First-principles data

Bi2 Se1 Te2, two-dimensional structure, biaxially strained in plane by +1%
functional: r²SCAN+D3(BJ)
E_vac − E_CBM: 4.64 eV

Ga1 In1 S1 Se1, two-dimensional structure, in-plane uniaxial ε = +4.8%, ⊥ shortest lattice translation, other dimensions kept constant
functional: PBEsol+D3(BJ)
remark: doubtful
E_vac − E_CBM: 4.97 eV

O1 Sn1, two-dimensional structure
functional: rSCAN
E_vac − E_CBM: 2.48 eV

Bi1 Sb1 Sn1 Te4, two-dimensional structure
functional: DFT (LDA)
E_vac − E_CBM: 4.51 eV

ScInS3, sheet
functional: DFT-HSE06
remark: doubtful
E_vac − E_CBM: 3.79 eV

S1 Se5 Sn3, two-dimensional structure
functional: DFT-r2SCAN
remark: doubtful
E_vac − E_CBM: 5.18 eV

Bi4 Ge1 Sn1 Te8, two-dimensional structure, uniaxial strain of +2% parallel to the shortest primitive vector
functional: DFT-PBEsol
E_vac − E_CBM: 4.46 eV

Mo1 Se1 Te1, two-dimensional structure, uniaxial ΔL/L0 = +0.75% along the in-plane direction orthogonal to a shortest lattice vector
functional: revPBE
remark: doubtful
E_vac − E_CBM: 4.22 eV

SbInSe2Te, sheet, on the lattice of SbGaSe2Te
functional: DFT-PBE
remark: doubtful
E_vac − E_CBM: 3.80 eV

Ge1 Te1, two-dimensional structure, biaxially strained in plane by +0.5%
functional: DFT-r2SCAN
E_vac − E_CBM: 3.35 eV

Bi1 Ge1 Sb1 Te4, two-dimensional structure
functional: HSE06@PBE
remark: doubtful
E_vac − E_CBM: 4.53 eV

Pt1 S1 Se1, two-dimensional structure, biaxially strained in plane by +3%
functional: DFT (LDA)
E_vac − E_CBM: 4.82 eV